First-principles data

Al$_{2}$AsGaSb$_{2}$ (010) (Cm, monoclinic), 6.4 Å thick film
functional: DFT (PBEsol)
work function φ: 4.99 eV

LaPd$_{2}$Sb$_{2}$Zr (11$\bar{2}$0) (P$\bar{3}$m1, trigonal), 9.1 Å thick film
functional: DFT (PBEsol)
work function φ: 3.71 eV

HfCuSiAs (P4/nmm), (100) surface, 3.6 Å film
functional: DFT (PBEsol)
work function φ: 4.76 eV

YSc2Al (P4mm), (110) surface, 11.7 Å film
functional: DFT (r2SCAN)
work function φ: 3.11 eV

Co$_{3}$W (100) (Pmmn, orthorhombic), 8.1 Å thick film
functional: DFT (r2SCAN)
work function φ: 5.00 eV

Hf2Te, (100) film, about 8 Å thick, with Ti for the outermost Hf
functional: DFT (r2SCAN)
remark: doubtful
work function φ: 3.74 eV

Al$_{4}$AuSc$_{5}$ (110) (P4/mmm, tetragonal), 9.5 Å thick film
functional: hybrid DFT (HSE06)
work function φ: 3.60 eV

ZrTaRu (I4mm), (100) surface, 11.1 Å film
functional: DFT (PBEsol)
work function φ: 4.01 eV

TiW$_{3}$ (010) (Immm, orthorhombic), 4.4 Å thick film
functional: hybrid DFT (HSE06)
work function φ: 4.71 eV

Sc6Ag5Sn (Immm), (001) surface, 14.4 Å film
functional: r²SCAN+D3(BJ)
work function φ: 3.72 eV

PtTeY$_{2}$, (11$\bar{2}$0)-cut slab, film thickness ~12 Å, plane indexed on the ordered lattice, Ni replacing the outermost Pt atoms
functional: hybrid DFT (HSE06)
work function φ: 3.17 eV

Sn$_{2}$Ta (010) (Fddd, orthorhombic), 4.9 Å thick film
functional: DFT (r2SCAN)
work function φ: 4.21 eV

Ca$_{3}$Ga$_{3}$Ni$_{2}$ (010) (C2/m, monoclinic), 10.2 Å thick film
functional: HSEsol
work function φ: 3.54 eV

PdTe, (11$\bar{2}$0)-cut slab, ~10 Å thick, outermost Pd replaced by Pt
functional: DFT (PBEsol)
work function φ: 4.72 eV

MnSc$_{2}$Si$_{2}$Ti (001) (P$\bar{4}$m2, tetragonal), 7.0 Å thick film
functional: DFT (r2SCAN)
remark: doubtful
work function φ: 2.87 eV

CaAuInGa (Cmc21), (010) surface, 15.8 Å film
functional: DFT (r2SCAN)
work function φ: 3.15 eV

CuNi (100) (Pnma, orthorhombic), 3.5 Å thick film
functional: DFT (r2SCAN)
remark: doubtful
work function φ: 4.82 eV

Ge$_{2}$ScY (010) (Pmc2$_{1}$, orthorhombic), 16.7 Å thick film
functional: hybrid DFT (HSE06)
work function φ: 3.55 eV

Ir$_{2}$Si$_{2}$Sr (100) (I4/mmm, tetragonal), 12.3 Å thick film
functional: BLYP
work function φ: 3.34 eV

Sr2Pb (Pnma), (001) surface, 5.0 Å film
functional: DFT (r2SCAN)
remark: doubtful
work function φ: 2.10 eV

GdPt2In (P63/mmc), (10-10) surface, 11.8 Å film
functional: HISS
work function φ: 3.70 eV

Ti5Rh4Pt (P4/mmm), (110) surface, 6.1 Å film
functional: r²SCAN+SOC
work function φ: 4.37 eV

Cu$_{4}$Ni$_{4}$Pd (100) (I4/mmm, tetragonal), 7.6 Å thick film
functional: DFT (PBEsol)
work function φ: 4.63 eV

Co2Pd3Ni4 (C2/m), (001) surface, 22.0 Å film
functional: DFT (PBEsol)
work function φ: 4.98 eV

AgAl$_{2}$Au$_{2}$Sr (11$\bar{2}$0) (P$\bar{3}$m1, trigonal), 8.8 Å thick film
functional: HSE12s
work function φ: 3.92 eV

LaSn$_{6}$V$_{6}$ (10$\bar{1}$1) (P6/mmm, hexagonal), 4.2 Å thick film
functional: DFT (PBEsol)
work function φ: 4.45 eV

Ag$_{4}$Al$_{3}$ (010) (Cm, monoclinic), 5.9 Å thick film
functional: r²SCAN+D3(BJ)
work function φ: 4.17 eV

Al3CuCoRh(010) surface (Amm2), 8.3 Å film
functional: hybrid DFT (HSE06)
work function φ: 4.81 eV

CoFe$_{2}$Mn (110) (Pmm2, orthorhombic), 7.9 Å thick film
functional: DFT (PBEsol)
work function φ: 4.27 eV

C40 Si$_{2}$Ti (0001), 10.9 Å thick film
functional: hybrid DFT (HSE06)
work function φ: 3.71 eV
observed: Si2Ti (Fddd): work function = 3.95 eV

Al$_{4}$Fe$_{3}$Mn$_{2}$ (10$\bar{1}$0) (P$\bar{3}$m1, trigonal), 14.1 Å thick film
functional: DFT (PBEsol)
work function φ: 4.25 eV

Ag$_{2}$BaBi$_{2}$ (100) (P4/nmm, tetragonal), 9.9 Å thick film
functional: DFT (PBEsol)
work function φ: 3.90 eV